formula & space group & method & remark & heat of formation [eV/atom] \\
\hline
NbS2IBr & P-1 & HSE06+D3(BJ) & - & -1.08 \\
Ti2PdAl3 & R-3m & DFT (PBEsol) & - & -0.55 \\
Rb2K2BeP2 & R3m & r2SCAN meta-GGA & - & -0.50 \\
NbSnPtS6 & P3m1 & r2SCAN meta-GGA & doubtful: it includes the strain energy of another functional's geometry & -0.68 \\
WSi2C3 & P6_3mc & DFT (PBEsol) & - & 0.11 \\
In2S2Se & Imm2 & DFT (PBEsol) & - & -0.52 \\
NaZnSb & P6_3mc & DFT (PBEsol) & - & -0.28 \\
LaZrBiO6 & P312 & r2SCAN meta-GGA & - & -2.62 \\
ordered Hf0.5Zr0.5RhAs & P-4m2 & HSE06 hybrid DFT & - & -1.27 \\
Hf2CB & I4_1/amd & LAK & - & -0.73 \\
LaPdZn2Al & Imm2 & PET-OMat-S (machine-learned potential) & - & -0.56 \\
Ba4CdTe5 & I4/mmm & PET-OMat-S (machine-learned potential) & - & -1.42 \\